gas-phase reaction Al(CH2CHCH2)(C2H5)2 → Al(CH2CHCH2)(C2H5) + C2H5 / r2SCAN-D4//PBE0-D3(BJ) (remark: not checked against measurements) / reaction enthalpy at 298 K 272.3 kJ/mol
a-SiO<sub>2</sub> surface terminated by 4.1 Si-CH<sub>3</sub> nm⁻², tricarbonyl(trimethylenemethane)ruthenium adsorbed, 1.45 nm² cell / transition-state theory on r2SCAN+rVV10 (remark: not checked against measurements; one patch of a glass that a learned potential made; the slab may have a lower form) / Arrhenius activation energy of molecular desorption (250 °C) 0.43 eV / log10 of the prefactor of molecular desorption in s⁻¹ (250 °C) 16.8 / log10 of the rate constant of molecular desorption in s⁻¹ (150 °C) 11.7 / log10 of the rate constant of molecular desorption in s⁻¹ (250 °C) 12.7
low-k organosilicate glass (SiCOH) with a 1:3 CH3:Si ratio (Si<sub>30</sub>C<sub>10</sub>O<sub>55</sub>H<sub>30</sub> supercell), reaction Si-O + H2O → Si-OH + H-O of one molecule with one Si-O bond, at one 1.62 Å bond picked for a low transition state, with the attacked Si bonded to 4 O, and the leaving O to 2 Si at an angle of 122° to the bond / r2SCAN on r2SCAN+rVV10 geometries (remark: barely checked against measurements; the glass is a bond-switching model; probably about 0.2 eV too low, to judge by coupled cluster on molecules) / transition-state energy (relative to the free gas and the empty glass) 0.69 eV / activation barrier (from the molecule's lowest state beside the bond) 0.97 eV
O at an interstitial site in low-density amorphous InGaZnO<sub>4</sub>, ρ = 4.75 g cm⁻³, at a site where it rests at charge 0 as a peroxide ion, with O bonded to Zn at 2.01 Å, In at 2.25 Å, and O bonded to Ga at 1.90 Å, In at 2.27 Å / HISS (remark: a learned potential made the glass; not checked against measurements, and a related check on crystals missed; one site in one model) / transition level below conduction band (0/-2) 1.31 eV / transition level above valence band (0/-2) 2.14 eV
Cu (Fm-3m), randomly placed interstitial O atoms, 5.8 per 100 lattice sites / LDA on PBEsol geometries / density of states at the Fermi level 0.30 states/(eV atom)
wurtzite ZnO with uncompensated vacancies on 6.25% of the O sites, stress-free, Zn48O45 cell / DFT-PBEsol (remark: the same calculation in r2SCAN+rVV10 missed its lab check) / optical permittivity perpendicular to c 5.14 / optical permittivity along c 5.26
(001) silicon with HfO<sub>2</sub> over an interlayer of SiO<sub>2</sub>, added P atom (bonded to 1 O at 1.66 Å and 2 Si at 2.27 to 2.29 Å; 0.5 Å into the Si from the Si/SiO2 interface at the channel's upper face) at a Si dangling bond (backed by two Si and one O) with P in place of the Si (charge 0; 0.5 Å into the Si from the Si/SiO2 interface at the channel's upper face) in a stack / HSE06 ΔSCF (remark: atoms' shifts narrowly missed their lab check; one small model of the interface) / core-level P 2p3/2 binding energy (from the valence band maximum of Si, calibrated to one measured line) 129.52 eV
lithium–osmium neutral-atom pair in isolation, lowest electronic state found, head-on collision, by centre-of-mass energy / scalar-relativistic ωB97M-V (remark: not checked against measurements) / distance of closest approach (at 300 eV) 0.535 Å / distance of closest approach (at 1000 eV) 0.3517 Å / distance of closest approach (at 3000 eV) 0.2206 Å
La<sub>6</sub>Ge<sub>3</sub>I<sub>5</sub> (C2/m), r2SCAN structure, axes b < c < a / LAK + Boltzmann transport with a constant mean free path (remark: not checked against measurements; without dispersion, so weakly bound layers or chains may lie too far apart) / transverse orbital magnetoresistance Δρ/ρ (averaged over three axes, with field times mean free path at 100 T nm) 2.9 % / transverse orbital magnetoresistance Δρ/ρ (averaged over three axes, with field times mean free path at 1000 T nm) 77 % / longitudinal orbital magnetoresistance Δρ/ρ (averaged over three axes, with field times mean free path at 100 T nm) 1.1 % / longitudinal orbital magnetoresistance Δρ/ρ (averaged over three axes, with field times mean free path at 1000 T nm) 13 %
the reaction Ti(CH3)2Cp2(g) + 2 SiH2I2(g) → TiSi2(s) + 12/5 CpH(g) + 4/5 H2(g) + 4 HI(g) / r2SCAN+rVV10//rev-vdW-DF2 (remark: this method missed its lab check, putting depositions too far uphill) / electronic reaction energy 4.26 eV / reaction free energy with each gas at 1 bar (200 °C) 1.30 eV / reaction free energy with each gas at 1 bar (300 °C) 0.76 eV / reaction free energy with each gas at 1 bar (400 °C) 0.23 eV
Cu_2 on TiN(111) whose next N layer is fully replaced by NH, lowest heaped or upright form / r2SCAN+rVV10 (remark: an idealized termination) / shortest Cu-Cu distance within the cluster 2.24 Å / shortest distance to a surface N atom 2.07 Å / net Bader charge on the cluster 0.08 e / net Hirshfeld spin moment on the cluster 0.0 μB / adhesion energy against the free cluster frozen in this shape (positive if bound) 1.98 eV
H atom elimination from CHF<sub>2</sub>CHF<sub>2</sub> upon gas-phase electron capture to leave the CHF<sub>2</sub>CF<sub>2</sub>⁻ anion, parent molecule: 1,1,2,2-tetrafluoroethane / PBE0-D3(BJ)//ωB97X-D3(BJ) (remark: not checked against measurements) / thermochemical threshold energy at 0 K 2.82 eV
Cl interstitial in 1:3:6 (In:Ga:Zn) amorphous In-Ga-Zn oxide, at a site where it rests at charge -1 as a chloride ion, with Cl bonded to Zn at 2.36 Å, Zn at 2.51 Å, Fermi level at the conduction band minimum, against ½Cl2 / DFT (r2SCAN) (remark: a learned potential made the glass; not checked against measurements; one site in one model) / formation energy (charge -1) -1.57 eV
fragmentation of an isolated NiCl(OH) molecule into NiCl⁻ and OH upon electron attachment / r2SCAN-D4//ωB97X-D3(BJ) (remark: not checked against measurements; a ground state's spin is unsure) / thermochemical threshold energy at 0 K 2.46 eV
Br in place of one Si atom 4.2 Å below the Si-terminated MnP-type RhSi(011) surface, axes b < a < c / BEEF-vdW on rescaled rev-vdW-DF2 geometries (remark: the same calculation in rev-vdW-DF2 missed its lab check on pure metals; a whole plane shifted sideways, so it may depend on the slab's size) / substitution energy (Br taken from gaseous HBr minus ½ H2, Si returned to solid Si) 3.43 eV
amorphous In2O3, O atom (neighbours In at 2.18 Å (which has 5 O), In at 2.19 Å (5 O), In at 2.21 Å (5 O), In at 2.24 Å (6 O); 2.32 Å from the defect) at interstitial H (charge -1; as H on metal; nearest metals In at 1.7 Å, In at 2.0 Å, In at 3.0 Å, In at 3.1 Å and In at 3.1 Å) / r2SCAN ΔSCF (remark: not checked against measurements; a learned potential made the glass; usually not the lowest form at this charge; includes a lasting rearrangement of the glass; without the cell's charged background, about 0.2 eV higher per unit of positive charge) / core-level O 1s binding-energy shift (relative to its element's mean in the defect-free film) -0.19 eV
one Pd atom on free-standing graphene with a single C vacancy whose 3 rim atoms are replaced by N / HSE06+rVV10 on r2SCAN+rVV10 geometries (remark: not checked against measurements) / barrier to pass through the sheet from where it lands 3.07 eV
otherwise H-terminated Si(110), reaction Br* + H* → HBr(g) (recombinative desorption) at two top atoms that surface each other across a trough (Ge-Br and Ge-H), 1.25 nm² cell / RPBE//r2SCAN+rVV10 (remark: not checked against measurements) / reaction energy (to the separated products) 1.96 eV
the reaction Hf(N(CH3)2)(NH)* → Hf(NH)* + N(CH3)2* on Hf/N-terminated HfN(100) / harmonic transition-state theory on r2SCAN+rVV10//rev-vdW-DF2 (remark: the same calculation in rev-vdW-DF2 missed its lab check on barriers; the program warned about an electronic state) / log10 of the forward rate constant in s⁻¹ (200 °C) -1.7 / log10 of the forward rate constant in s⁻¹ (300 °C) 0.9 / log10 of the forward rate constant in s⁻¹ (400 °C) 2.6 / log10 of the backward rate constant in s⁻¹ (300 °C, per site at unit coverages) 9.0
body-centered cubic tantalum, averaged over orientations, single crystal with fully diffuse surfaces / r2SCAN+SOC + a Boltzmann size-effect model (remark: not checked against measurements) / square-wire resistivity at 295 K (5 nm wide) 22.8 μΩ cm / square-wire resistivity at 295 K (10 nm wide) 18.4 μΩ cm / square-wire resistivity at 295 K (20 nm wide) 16.3 μΩ cm / square-wire resistivity at 295 K (50 nm wide) 15.2 μΩ cm
amorphous HfO2 with 6.7 OH per nm², reaction FC6H4NH2 → FC6H4NH2* (which only swaps a proton with the surface), 1.19 nm² cell / HSE06-D3(BJ)//r2SCAN+rVV10 (remark: not checked against measurements; one patch of a glass that a learned potential made; other bonds change too; the step only swaps a proton, and leaves the molecule whole) / reaction energy (from the separated reactants to the adsorbed products) -1.52 eV
wurtzite AlN with 8.33% Zn and 8.33% Si on the cation sublattice, (0001) film at 0% biaxial strain, one quasi-random Al40Zn4Si4N48 cell / DFT (r2SCAN) (remark: not checked against measurements) / lattice constant a 3.105 Å / lattice constant c 4.995 Å
corundum (alumina), Si on the Al site neighboring the O vacancy (Si<sub>Al</sub>–V<sub>O</sub>), charge -2, spin 1/2, about C1 symmetry, nucleus: O with 3 Al at 1.76 to 1.83 Å, 2.74 Å from the atom with the most spin / hybrid DFT (HSE06) / principal ¹⁷O hyperfine value (smallest in size) -50.1 MHz / principal ¹⁷O hyperfine value (middle in size) -50.2 MHz / principal ¹⁷O hyperfine value (largest in size) -72.4 MHz / core-polarization part of the isotropic ¹⁷O hyperfine coupling 5.08 MHz
the intermediate in the aqueous oxidation of the Si-H bond of Si(SiH3)3-H (a cluster model of silicon) by H2O2 with F⁻, 3 further explicit waters, etchant at 1 mol/L, its parts already together, multistep oxidation; at this point: adduct / B3LYP-D4/C-PCM / Si-H distance (bond to the leaving group) 1.488 Å / Si-F distance (new bond) 1.941 Å / angle between the new bond and the bond to the leaving group 86 degrees